{"compound": "amorphous oxide of Ga and Zn in the atomic ratio 1:5", "system": "no defects", "method": "LAK on r2SCAN geometries", "remark": "such values missed their lab check; a learned potential made the glass", "site-averaged absolute NQCC (C_Q) of O-17, mean across 7 quenched structures [MHz]": 2.84, "mean absolute ¹⁷O quadrupolar coupling constant C_Q (minimum of 7 quenched samples) [MHz]": 2.72, "average absolute oxygen-17 quadrupole coupling constant C_Q (largest of 7 quenched samples) [MHz]": 2.92, "1σ configurational spread of the mean ¹⁷O quadrupole coupling magnitude C_Q among 7 quenched configurations [MHz]": 0.08, "mean size of the quadrupole coupling C_Q of ⁶⁷Zn, mean over 7 quenched samples [MHz]": 22.6, "mean size of the quadrupole coupling C_Q of ⁶⁷Zn, lowest of 7 quenched samples [MHz]": 21.5}
{"compound": "Ta4N5", "space_group": "I4/m", "system": "C_i migration, the diffusing carbon pushes a host nitrogen atom off its site and takes its place along the way", "method": "RPBE on rescaled r2SCAN geometries", "remark": "not checked against measurements", "activation barrier for 3D migration neglecting zero-point vibrational energy [eV]": 3.60, "migration energy Em for three-dimensional diffusion including r2SCAN ZPE [eV]": 3.57}
{"compound": "heterobilayer of ZrSSe over PtSe2, stacked AbC AcB, with atomic planes S, Zr, Se from the bottom up in the upper layer", "system": "stacking listed bottom to top, anions in uppercase, layers strained to a common in-plane lattice constant", "method": "HSE06 on r2SCAN+rVV10 geometries", "remark": "not checked against measurements", "Ev(Γ) vs. top-surface vacuum level [eV]": -6.084, "projected weight of the highest-energy valence band state on layer 1 from the bottom [%]": 99, "projected weight of the highest-energy valence band state on layer 2 from the bottom [%]": 1, "EC(M) − E_vac,top [eV]": -5.065, "fraction of the CBM state localized on layer 1 from the bottom [%]": 1, "fraction of the CBM state localized on layer 2 from the bottom [%]": 99}
{"compound": "F_O defect in a-In-Ga-O (In/Ga = 2/1)", "system": "at the oxygen site bound to gallium at 1.92 and 1.94 Å and to indium at 2.06 Å before defect formation", "method": "r2SCAN meta-GGA", "remark": "a learned potential made the glass; not checked against measurements; one site in one model; includes a lasting rearrangement of the glass", "Fermi level, counted upwards from the conduction band minimum, at which the ion takes two electrons and parts into a neutral O vacancy and a distant ion (charge +1) [eV]": 1.00}
{"compound": "MoN", "space_group": "Pnma", "system": "Ta diffusing by the vacancy mechanism, replacing molybdenum, paired with a molybdenum vacancy, with b < c < a", "method": "PBEsol on r2SCAN geometries", "remark": "not checked against measurements; the perfect host can distort, which makes this less sure; a lower path may be missing; activation energies built on it missed their lab check", "activation energy for migration in the [100] direction [eV]": 3.28, "upper bound on the 3D migration barrier [eV]": 3.36, "highest transition-state energy among the impurity hops, referenced to the ground-state impurity–vacancy complex [eV]": 2.78}
{"compound": "decomposition of adsorbed SiBr2I to adsorbed SiBr2 and adsorbed I on silicon-terminated HfSi(210) (indexed with b < c < a)", "method": "r2SCAN+rVV10//rev-vdW-DF2", "remark": "the same calculation in rev-vdW-DF2 missed its lab check", "forward barrier Ea,fwd, referenced to the adsorbed reactant [eV]": 0.06}
{"compound": "baddeleyite (ZrO2)", "system": "Ta_Zr-Y_Zr, charge +1, spin 1/2, about C1 symmetry, nucleus: Zr with 7 O at 2.03 to 2.34 Å, 2.17 Å from the atom with the most spin", "method": "PBEsol on HSE06 geometries", "quadrupole interaction constant eQV_zz/h for zirconium-91 [MHz]": 19.9, "Voronoi atomic spin population ρ [electrons]": -0.012}
{"compound": "uncovered GaAs(110)", "system": "band of the umbrella of CH3 bonded to Si (3 modes per cell) at the reacting site after the step SiMe3(NMe2) → SiMe3* + NMe2*, 1.4 nm² surface cell", "method": "r2SCAN+rVV10", "remark": "the product may have lower forms", "harmonic band position averaged over modes with intensities as weights [cm⁻¹]": 1240, "harmonic vibrational frequency upon H-to-D isotopic substitution [cm⁻¹]": 982}
{"compound": "gas-phase reaction In(OAc) → In + OAc", "method": "a collision-limit estimate on CCSD(T)//PBE0-D3(BJ)", "remark": "not checked against measurements; spin-orbit coupling is treated only roughly; the program warned about an electronic state", "upper-limit estimate of log10(k∞ / s⁻¹) at T = 200 °C": -31.0, "upper-limit estimate of log10(k∞ / s⁻¹) at T = 300 °C": -22.8, "upper-limit estimate of log10(k∞ / s⁻¹) at T = 400 °C": -17.0}
{"compound": "Ir(111), with a quarter layer of O in fcc hollows (2×2)", "system": "band of the skeletal bend at C bonded to three C and Ru (mixed with the skeletal bend at CH2 bonded to two C; the highest in wavenumber of 4 such; one mode per cell) at the reacting site after the step Ru(EtCp)2 → C14H17Ru* + H* (Ru(EtCp)2 dissociates at a C-H bond of an ethyl's CH3), 1.0 nm² surface cell", "method": "DFT (PBEsol)", "remark": "such values missed their lab check in r2SCAN+rVV10; the product may have lower forms", "vibrational frequency in the harmonic approximation [cm⁻¹]": 707}
{"compound": "cubic BN", "system": "Co_B center, net spin moment: 1 μB for charge +1, 2 μB for charge 0", "method": "HSE06 hybrid DFT", "transition level ε(+1/0) measured from the VBM [eV]": 1.01, "transition level ε(+1/0) measured down from the CBM [eV]": 4.78}
{"compound": "breakdown of Rh(CH2CHCH2)(CO)2 already adsorbed on rhodium (111) into Rh(CO)2* and CH2CHCH2*", "method": "harmonic transition-state theory on optB88-vdW//rev-vdW-DF2", "remark": "the same calculation in rev-vdW-DF2 missed its lab check on barriers; a ligand is bound by another atom than usual; DFT didn't follow the whole path", "log10 of the reverse rate coefficient in s⁻¹ per surface site at 300 °C, for unit coverages of the reacting species": 7.1}
{"compound": "atomic oxygen (one atom) on free-standing pristine ML 1H-WSe2", "method": "r2SCAN+rVV10", "remark": "barely checked against measurements; a lower site may be missing", "energy released on binding the free atom at its most stable site [eV]": 3.08, "E(adsorbed) − E(sheet) − ½E(O2), deepest site [eV]": -0.28}
{"compound": "monoclinic HfO2", "space_group": "P21/c", "system": "Nb_Hf-Sr_Hf, charge -2, spin 1/2, about C1 symmetry, nucleus: Nb with 7 O at 1.93 to 2.32 Å, part of the defect and with the most spin", "method": "r2SCAN on HSE06 geometries", "Voronoi atomic spin population ρ [electrons]": 0.729}
{"compound": "4H-SiC", "space_group": "P63mc", "system": "Al on Si's site next to P on C's site, 4H polytype, charge 0, on the C site with 4 Si at 1.89 Å and the Si site with 4 C at 1.88 to 1.89 Å, atom: P with 3 Si at 2.13 Å and 1 Al at 2.23 Å, part of the defect", "method": "r2SCAN meta-GGA", "net Bader charge on P in the ground state [e]": -2.05}
{"compound": "Mo3Al", "space_group": "Pm-3n", "system": "Mg diffusing by the vacancy mechanism, on the Mo sublattice, in a pair with one Mo vacancy", "method": "optB86b-vdW on r2SCAN geometries", "remark": "the same calculation in r2SCAN missed its lab check; an upper bound", "extrinsic diffusion activation energy (fixed vacancy concentration) [eV]": 2.62}
{"compound": "yttrium-doped HfO2 in the polar Pca2_1 phase, Y on 6.25% of cation sites with compensating V_O on 1.56% of O sites", "system": "εxx = εyy = +2% referred to the polar phase's (111) plane, this phase's own lowest-energy orientation, one SQS realization, Hf30Y2O63", "method": "DFT (PBEsol)", "remark": "not checked against measurements", "relative energy (polar Pca2_1 film = 0) [meV per formula unit]": 0.0}
{"compound": "amorphous oxide of In and Zn in the atomic ratio 1:5", "system": "O atom (bonded to 4 Zn; 3.83 Å from the defect) at an O vacancy (charge +2; the missing O was bonded to 4 Zn; nearest metals Zn at 2.1 Å, Zn at 2.4 Å, Zn at 2.5 Å, Zn at 3.1 Å and Zn at 3.2 Å)", "method": "HSE06 on r2SCAN geometries", "remark": "such values missed their lab check; a learned potential made the glass; includes a lasting rearrangement of the glass", "¹⁷O C_Q [MHz]": 1.24}
{"compound": "amorphous oxide of In and Zn in the atomic ratio 1:1", "system": "O atom (bonded to 2 In and 1 Zn; 1.82 Å from the defect) at interstitial H (charge -1; as a hydroxyl; nearest metals Zn at 2.5 Å, Zn at 2.6 Å, Zn at 2.7 Å, In at 2.9 Å and Zn at 3.2 Å)", "method": "HSE06 on r2SCAN geometries", "remark": "such values missed their lab check; a learned potential made the glass; it may ionize in a larger cell; metals trap two of the electrons, and in HSE06 such forms are almost never as stable as charge +1", "¹⁷O C_Q [MHz]": 3.45}
{"compound": "Pca2_1 ZrO2 (010) slab in vacuum (6 cation layers)", "system": "P along c, 2×1 supercell, clean faces, 1 Ti_Zr per 54 Å² cell, dopants in the subsurface cation layer", "method": "LDA on r2SCAN+rVV10 geometries", "remark": "the same calculation in r2SCAN+rVV10 missed its lab check", "E_seg (vs. middle of the film, negative = favorable) [eV per Ti]": -0.418}
{"compound": "short-circuited W(110)/Pca2_1-Hf0.5Zr0.5O2(001)/W(110) heterostructure", "system": "8 cation planes thick, ordered alloy, bcc W strained to fit the film, abrupt single-domain model, polarization counted from cubic fluorite, with Mo in place of the metal of the electrode's first plane at its top interface, at the bottom electrode", "method": "PBEsol on r2SCAN+rVV10 geometries", "remark": "the same calculation in r2SCAN+rVV10 missed its lab check; includes any change in the interface's bonding", "n-type Schottky barrier for P away from the electrode relative to P toward it [eV]": -0.48}
{"compound": "amorphous oxide of In and Ga in the atomic ratio 1:1", "system": "Ga atom (bonded to 4 O at 1.82 to 1.95 Å), no defects, quench #5", "method": "LAK on r2SCAN geometries", "remark": "such values missed their lab check; a learned potential made the glass", "⁷¹Ga C_Q [MHz]": 25.4}
{"compound": "clean (110) surface of tungsten", "system": "Cl atom (bonded to 3 W of the surface; one of 2 alike) of the adsorbed product of the step WCl4* → WCl3* + Cl* (earlier: WCl5 dissociates at its bond to Cl), coverage = 0.88/nm2", "method": "PBEsol ΔSCF on r2SCAN+rVV10 geometries", "remark": "not checked against measurements; the product may have lower forms", "ΔBE(Cl 2p3/2) vs. Cl bonded to H in HCl(g) (adsorbate-free surface work function Φ added) [eV]": -2.81}
{"compound": "the aqueous oxidation of the Si-Ge bond of SiH(GeH3)2-GeH3 (a cluster model of SiGe) by H2O2 with F⁻", "system": "3 further explicit waters, etchant at 1 mol/L, its parts already together, multistep oxidation", "method": "r2SCAN-D4/SMD//B3LYP-D4", "remark": "this method missed its lab check; the change with temperature is unreliable; ωB97M-V's barriers for Ge and SiGe are far above those from measured etch rates", "log10 k (Eyring, per bond, k in s⁻¹, 80 °C, 1 M preassociated etchant)": 0.8}